DFT results

Ni impurity at the hcp-Ru Σ13(31-40)[0001] STGB (replacing Ru at the most compressed boundary site, coverage of one solute atom per 0.83 nm²) was studied in r2SCAN meta-GGA (remark: this method missed its lab check), where its segregation energy relative to a substitutional site in bulk Ru (negative = favorable segregation) equals -0.32 eV.